Sn_3 on Ru(0001) with 1 ML of H in fcc hollows, lowest form found, unreacted with the surface by RPBE (remark: the same calculation in r2SCAN+rVV10 missed its lab check; a cluster reacted with the surface in this method) => Eb/n relative to isolated gas-phase atoms (positive = bound) 2.79 eV
reaction Al(acac)(CH3)2* → Al(CH3)2* + acac* on Al/Cu-terminated θ-CuAl2(101), acac: acetylacetonate by harmonic transition-state theory on RPBE//rev-vdW-DF2 (remark: the barrier may be far too high, as the path may not begin at the reactant's lowest pose; DFT didn't follow the whole path; the reactant is unbound in this method, so this means little) => log10(k1/s⁻¹), forward step, T = 200 °C 8.8, log10(k1/s⁻¹), forward step, T = 300 °C 9.8, log10(k1/s⁻¹), forward step, T = 400 °C 10.4
near-interfacial V_O in an amorphous HfO2/Al2O3 bilayer, both layers amorphous, 0.1 Å into the amorphous Al2O3 from interface 1 by HSE06 hybrid DFT (remark: one site in one model; a metastable level; the glass itself may hold the carrier; this method missed its lab check) => 0/-1 CTL referenced to the VBM of amorphous HfO2 4.88 eV
HfO2 in Pca2_1, carbon-titanium pair (C_O–Ti_Hf), charge +1, spin 1/2, on the O site with 3 Hf at a mean 2.10 Å, about C1 symmetry, nucleus: Ti with 6 O at 1.92 to 2.20 Å and 1 C at 1.94 Å, part of the defect, 1.94 Å from the atom with the most spin by r2SCAN on HSE06 geometries (remark: transition-metal guests' couplings missed their lab check; this charge is never the stable one; much of the isotropic part may be the PAW potential's error; the electron may be partly the host's own; the orbital term is left out, and may be large; in a test radical the isotropic part was over 25% off the all-electron value) => ⁴⁷Ti Fermi contact term a_iso 2.19 MHz
Sn-alloyed SrZrO3 perovskite with 6 Sn on the Zr sublattice per 8 formula units, one quasi-random cell, stress-free, space group P21/m, pseudocubic axes a ≤ b ≤ c by DFT-LDA (remark: not checked against measurements) => length of lattice vector a 4.017 Å, unit cell parameter b 4.019 Å, lattice constant c 4.021 Å, formula-unit volume 64.90 Å³, average bond angle at the anions bridging octahedra 155.8 degrees, maximum absolute deviation of the lattice angles α, β, γ from 90° 0.3 degrees
amorphous In-Ga oxide (In:Ga = 1:2), O atom (bonded to 3 Ga; 3.14 Å from the defect) at interstitial H (charge +1; as a hydroxyl; nearest metals Ga at 2.5 Å, In at 2.6 Å, Ga at 2.7 Å, Ga at 2.8 Å and In at 3.2 Å) by HSE06 on r2SCAN geometries (remark: such values missed their lab check; a learned potential made the glass) => C_Q (e²qQ/h) of ¹⁷O 5.62 MHz
α-cristobalite SiO2(101) with a single-silanol density of 4.9 nm⁻², reaction O-Y(MeCp)2* + H2O → O-Y(MeCp)(OH)* + MeCpH (co-reactant's ligand exchange; following O-H* + Y(MeCp)3 → O-Y(MeCp)2* + MeCpH; the grafted Y is bonded to one O and one OH of the surface), 1.63 nm² cell by transition-state theory on HSE06-D3(BJ)//r2SCAN+rVV10 (remark: r2SCAN+rVV10 missed its lab check on barriers; the products lie above the transition state) => log10 k for the surface reaction of the adsorbed reactant (k in s⁻¹, 400 °C) 6.0
H/Ge(111) at a coverage of one H on every top-layer Ge atom, etch step (*Ge)GeH2Cl → *GeCl + GeH2(g) (GeH2 leaving), 1.25 nm² cell by HSE06-D3(BJ)//r2SCAN+rVV10 (remark: r2SCAN+rVV10 missed its lab check on desorption) => rxn energy (to sep. products) 2.35 eV
second intermediate in the aqueous cleavage of the Si-Si bond of Si(OH)3-Si(SiH3)(GeH3)2 (a cluster model of SiGe) by water, 3 further explicit waters, in pure water, associative path; at this point: with the bond broken and a new group on the center by ωB97M-V/SMD//B3LYP-D4 => charge of the central Si in Knizia's intrinsic atomic orbital scheme 1.96 e, IAO charge q(Si) of the leaving atom -0.45 e
the reaction Ti(CH3)Cl* → Ti(CH3)* + Cl* on Al-terminated Al3Ti(110) precovered with 5.7 Al(CH3) per nm², 1.4 nm² cell by RPBE//rev-vdW-DF2 (remark: an adsorbed state may be short-lived; the layer has a lower arrangement that the search missed; the barrier may be too high, as the path starts above the reactants' lowest state; the layer rearranges into a higher form than its reference, and a lower one may exist; the search may have missed a lower arrangement of the layer) => activation energy of the reverse reaction from the separately adsorbed products 0.96 eV
the reaction AlBrI* → AlI* + Br* on Al-terminated D023-ZrAl3(110) by rev-vdW-DF2 (remark: this method puts whole depositions too far uphill) => reaction energy for separately adsorbed reactants and products 0.10 eV
aqueous cleavage of the Ga-O bond of Ga(OH)2(H2O)-OSn(OH)3 (a cluster model of an oxide of In, Ga, Zn or Sn, such as IGZO or ITO) by acid hydrolysis with H3O⁺, 3 further explicit waters, etchant at 1 mol/L, hydrolysis by r2SCAN-D4/SMD//B3LYP-D4 (remark: this method missed its lab check; the change with temperature is unreliable; a structure keeps a stray imaginary mode; the metal has fewer neighbors than in many solids, so may react far more easily than its film; the metal may hold too few waters; ωB97M-V's barriers on metals are below measured ones; forms with a further bridge, which can be much lower, were left out) => log10 of the pseudo-first-order Eyring rate constant per bond in s⁻¹ at 80 °C and 1 mol/L etchant 6.2, log10 of the pseudo-first-order Eyring rate constant per bond in s⁻¹ at 160 °C and 1 mol/L etchant 7.5
gaseous AsH2I, name: iodoarsine by binary-encounter-Bethe (BEB) theory on G0W0 levels//ωB97X-D3(BJ) (remark: this method missed its lab check) => maximum total electron ionization cross section σ_max 10.8 Å²
amorphous In-Zn oxide (In:Zn = 2:1), Zn atom (bonded to 5 O at 1.97 to 2.46 Å), defect-free, quenched sample 8 by r2SCAN with semicore states (remark: such values missed their lab check; a learned potential made the glass) => nuclear quadrupole coupling constant C_Q of ⁶⁷Zn -11.0 MHz
ZrO2(-111) (monoclinic, clean surface), In atom (bonded to 3 C, and to O of the surface) of intact adsorbed InMe3, coverage 0.75 per nm² by r2SCAN ΔSCF on r2SCAN+rVV10 geometries (remark: its lab check passed, but had no case like this; its calibration, in a metal, may not carry over) => In 3d5/2 BE (vs. E_vac of the adsorbate-free surface, one-point calibration to experiment) 448.80 eV
Ni(TMEDA)Cl2* + AlH3* → Ni(TMEDA)Cl* + AlH3Cl* on Al-terminated Ni2Al3(10-11), tmeda: tetramethylethylenediamine by optB88-vdW//rev-vdW-DF2 (remark: this method puts whole depositions too far uphill) => reaction energy for separately adsorbed reactants and products -0.39 eV
gaseous TMCTS, name: 2,4,6,8-tetramethylcyclotetrasiloxane by binary-encounter-Bethe (BEB) theory on G0W0 levels//ωB97X-D3(BJ) (remark: not checked against measurements) => total electron-impact ionization cross section at 12 eV 0.373 Å², total electron-impact ionization cross section at 15 eV 2.93 Å², total electron-impact ionization cross section at 20 eV 10.1 Å², total electron-impact ionization cross section at 30 eV 20.6 Å², total electron-impact ionization cross section at 50 eV 29.3 Å², total electron-impact ionization cross section at 70 eV 31.3 Å²
MoOCl3 + SiH2Cl2 → MoH(O)Cl2 + SiHCl3 TS (ligand exchange, gas phase), doublet path by ωB97X-D3(BJ) => breaking Mo–Cl bond length 2.40 Å, Mayer bond order for the Mo-Cl bond being cleaved 0.65, breaking Si–H bond length 1.63 Å, Mayer bond order for the Si-H bond being cleaved 0.46, d(Mo–H) of the forming bond 1.80 Å, forming-bond Mo-H Mayer BO 0.45
gaseous NiCp(NO) by r2SCAN-D4//PBE0-D3(BJ) (remark: the program warned about an electronic state) => energy of the triplet relative to the broken-symmetry singlet 136.4 kJ/mol
O transport along the coincidence interface of Rh(111) with β-Si3N4(0001), matched at 25:3 surface cells, rotated by 30°, Si3N4 strained by 2% and 2% by DFT (PBEsol) (remark: the same calculation in r2SCAN missed its lab check; an idealized interface) => ΔE_sub of O relative to the most stable O state there 0.00 eV
bixbyite In2O3 in Ia-3, Mg on In's site next to N on O's site, charge +1, spin 1/2, on the In site with 6 O at a mean 2.19 Å, about C1 symmetry, nucleus: In with 5 O at 2.08 to 2.20 Å, 3.06 Å from the atom with the most spin by HSE06 hybrid DFT => ¹¹⁵In nuclear quadrupole coupling constant -117 MHz, EFG asymmetry (Vxx − Vyy)/Vzz 0.86, local spin population from Voronoi analysis 0.003 electrons, local s-channel spin population (PAW-sphere projection) -0.001 electrons, atomic d spin population ρd (PAW sphere) 0.001 electrons
HCOO adsorbed on Ir(211) precovered with 1.6 (MeCp) per nm², 1.82 nm² cell by RPBE//rev-vdW-DF2 (remark: the same calculation in rev-vdW-DF2 missed its lab check on clean surfaces) => formation energy E_f with respect to gaseous H2O, CH4 and H2 1.26 eV
Ta2N in P-31m, Ga on N's site, the lowest of the inequivalent sites by r2SCAN meta-GGA => net Bader charge of gallium -1.32 e, atomic magnetic moment of gallium 0 Bohr magnetons, Ω_rel 15.9 Å³, d_min(Ga-Ta) 2.40 Å
unsupported (0001)-oriented slab of 6 cation layers from the P-3m1 hexagonal polymorph of La2O3, indexed on a 3.9 × 3.9 × 6.1 Å cell, 2×2 cell, bare by one-shot HSE06 on r2SCAN+rVV10 orbitals and geometries (remark: this method missed its lab check; the k-mesh can miss a band edge) => ionization energy from the bulk VBM averaged over both surfaces 6.39 eV
anatase TiO2 in I41/amd, N on O's site next to N on O's site, charge -1, spin 1/2, about C1 symmetry, nucleus: N with 3 Ti at 1.87 to 1.92 Å, part of the defect, 2.7 Å from the atom with the most spin by HSE06 hybrid DFT (remark: this charge is never the stable one) => ¹⁴N isotropic hyperfine coupling constant 9.19 MHz, ¹⁴N dipolar HFCC A_dip (A∥ = A_iso + 2A_dip) 5.23 MHz, ¹⁴N quadrupole coupling constant e²qQ/h 1.79 MHz, EFG asymmetry (Vxx − Vyy)/Vzz 0.08, local spin population from Voronoi analysis 0.109 electrons, local s-channel spin population (PAW-sphere projection) 0.004 electrons
alpha-GaN, iridium interstitial (Ir_i), charge +2, spin 1/2, about Cs symmetry, nucleus: N with 1 Ir at 1.74 Å and 2 Ga at 1.90 to 2.12 Å, 1.74 Å from the atom with the most spin by r2SCAN on HSE06 geometries (remark: this charge is never the stable one; in a test radical the isotropic part was over 25% off the all-electron value) => ¹⁴N isotropic hyperfine coupling constant 20.3 MHz, ¹⁴N dipolar HFCC A_dip (A∥ = A_iso + 2A_dip) 16.6 MHz
m-ZrO2 (-111) slab in vacuum (P21/c, 6 cation layers), with 2 H2O taken up on each face, doped with 2 Al for Zr and 1 O vacancy per 44 Å² cell, dopants in the second cation layer by one-shot HSE06 on r2SCAN+rVV10 orbitals and geometries (remark: not checked against measurements) => Al solution energy referenced to α-Al2O3 and m-ZrO2 1.069 eV per Al
the second intermediate in the aqueous cleavage of the B-O bond of B(OH)F-OSi(OH)3 (a cluster model of borosilicate glass) by HF with H3PO4, 3 further explicit waters, etchant at 1 mol/L, its parts already together, associative path; at this point: adduct by B3LYP-D4/C-PCM => length of the B–O bond to the leaving group 1.413 Å
β-Ga2O3 in C2/m, Ca on Ga's site next to a vacancy of O, on the Ga site with 6 O neighbours at a mean 2.00 Å and the O site with 3 Ga neighbours at a mean 1.87 Å, net spin 1 μB at charge 0 and 0 μB at charge -1, in a metastable form at charge 0 by DD-r2SCAN (remark: one charge is never the lowest (negative U); the host also self-traps holes; such values missed their lab check) => photoluminescence linewidth at 0 K for recombination of a valence-band hole with the defect in charge state -1 0.53 eV
amorphous mixed oxide of indium, gallium and zinc in the atomic proportions 2:1:2, metal with a share of the trapped electrons at an O vacancy holding one H (charge -1; with two electrons trapped on metals) by LAK ΔSCF on r2SCAN geometries (remark: not checked against measurements; a learned potential made the glass; without the cell's charged background, about 0.2 eV higher per unit of positive charge; most sites may ionize in a larger cell; some sites include a lasting rearrangement of the glass; most sites are probably less stable than at charge +1) => average Zn 2p binding energy shift for 5 sites occupied by Zn, with respect to the Zn average in the defect-free film -0.05 eV, lowest Zn 2p binding energy shift among 5 Zn sites with respect to the Zn average in the defect-free film -0.50 eV, ΔBE(Zn 2p) relative to the Zn mean in the defect-free film (max of 5 Zn sites) 0.38 eV
rock-salt MgO, gallium-vacancy pair (Ga_Mg–v_Mg), charge +1, spin 1, about C2v symmetry, nucleus: Mg with 6 O at 2.06 to 2.14 Å, 2.14 Å from the atom with the most spin, mean of 4 alike by HSE06 hybrid DFT => e²qQ/h for ²⁵Mg 2.49 MHz, EFG asymmetry (Vxx − Vyy)/Vzz 0.70, local spin population from Voronoi analysis -0.005 electrons, local s-channel spin population (PAW-sphere projection) -0.001 electrons, site-projected net spin of p character (PAW sphere) -0.001 electrons, atomic d spin population ρd (PAW sphere) -0.001 electrons
Si(100)-(2×1) surface with one OH and one H per dimer (all OH on one side of the dimer row) after substitution of F for OH at 3.4 sites/nm², recoil ejection of SiF from the surface, kick along the outward normal to the group SiF as a whole, which has 3 Si-Si bonds to the surface and whose Si lies 1.51 Å below the highest atom, 1.18 nm² cell at 0 K by RPBE on r2SCAN geometries (remark: the same calculation in r2SCAN missed its lab check on differences between elements' cohesive energies) => unrelaxed binding energy of SiF (cost of removal as a neutral unit, all atoms fixed) 5.68 eV